DFT results

Rh2NiSe4(20-1) slab [C2/m]
functional: r2SCAN+rVV10
surface energy σ: 0.64 J m-2

In3Mg2Y(100) slab [Pmmm]
functional: PBEsol
surface energy σ: 0.82 J m-2

Rb2WO4 (dirubidium tungstate) [C2/m], (20-1)-oriented surface
functional: r2SCAN+rVV10
surface energy σ: 0.30 J m-2

Sr2YTaO6 [P21/c], (010) surface
functional: r2SCAN
surface energy σ: 1.28 J m-2

Zn2MgS3(100) slab [Cmc21]
functional: r2SCAN
surface energy σ: 0.49 J m-2

CdHgMg2S4(101) slab [I-42m]
functional: r2SCAN+rVV10
surface energy σ: 0.79 J m-2

Sn2Pd2Nd(104) slab [P4/nmm]
functional: r2SCAN
surface energy σ: 1.07 J m-2

CdP4 (cadmium tetraphosphide) [P21/c], (111)-oriented surface
functional: r2SCAN
surface energy σ: 0.65 J m-2

CoHoSi2(151) slab [Cmcm], treated as non-magnetic
functional: r2SCAN
surface energy σ: 1.73 J m-2

ordered Mg1.5Zn0.5Au(10-12) slab [P-3m1]
functional: r2SCAN
surface energy σ: 0.90 J m-2

MgRb6Cl8(211) slab [Fm-3m]
functional: r2SCAN
surface energy σ: 0.24 J m-2

HfVSi [P4/nmm], (001) surface
functional: r2SCAN
surface energy σ: 2.44 J m-2

CuPt-ordered In0.5Ga0.5P(01-15) slab [R3m]
functional: r2SCAN+rVV10
remark: may be polar
surface energy σ: 1.14 J m-2

β-NaFeO2-type magnesium tin nitride(210) slab
functional: r2SCAN
remark: may be polar
surface energy σ: 1.88 J m-2

MgZnTeSe [R3m], (11-20) surface
functional: r2SCAN+rVV10
surface energy σ: 0.53 J m-2

Mo8W2Nb(112) slab [C2/m]
functional: r2SCAN
surface energy σ: 3.08 J m-2

Al2PrSi2(0001) slab [P-3m1]
functional: r2SCAN
surface energy σ: 0.89 J m-2

Fe5B2(20-1) slab [C2/c]
functional: r2SCAN
surface energy σ: 2.54 J m-2

α-trigermanium tetranitride(11-20) slab
functional: r2SCAN
remark: may be polar
surface energy σ: 2.07 J m-2

tetragonal scheelite bismuth vanadium tetraoxide(101) slab [I41/a]
functional: r2SCAN+rVV10
surface energy σ: 0.64 J m-2

Bi12SiO20 [I23], (301) surface
functional: r2SCAN
surface energy σ: 0.58 J m-2

FeBaF4(041) slab [Cmc21]
functional: r2SCAN
remark: may be polar
surface energy σ: 0.50 J m-2

P2H(20-1) slab [C2/m]
functional: r2SCAN+rVV10
surface energy σ: 0.16 J m-2

Sc2Al3 [Fdd2], (010) surface
functional: r2SCAN
surface energy σ: 1.53 J m-2

ZnLa3O(031) slab [Imma]
functional: r2SCAN
remark: perhaps lowered by a distortion
surface energy σ: 0.91 J m-2

Ga2TeS2(130) slab [Cc]
functional: r2SCAN+rVV10
surface energy σ: 0.52 J m-2

Sc3PdGa3 [C2/m], (113) surface
functional: r2SCAN
surface energy σ: 1.38 J m-2

PdNa2P(310) slab [Cmcm]
functional: PBEsol
surface energy σ: 0.55 J m-2

Al2Pd3(105) slab [I4/mmm]
functional: r2SCAN
surface energy σ: 1.55 J m-2

ZnHg2Se2S(310) slab [Cmc21]
functional: r2SCAN+rVV10
surface energy σ: 0.35 J m-2

SnZnCuAgSe4(101) slab [I-4]
functional: r2SCAN+rVV10
surface energy σ: 0.48 J m-2

AlFe3Si2(21-32) slab [P6/mmm]
functional: r2SCAN
surface energy σ: 2.16 J m-2